Calculated properties

We ran rVV10 on PtSe2O5 (C2/c) and found that its lattice constant a is 12.12 Å, its lattice parameter b is 5.844 Å, its c lattice constant is 6.987 Å, its D_calc is 6.036 g cm⁻³, its mean nearest-neighbour distance is 1.790 Å and its cell angle beta (conventional cell) is 105.8 deg.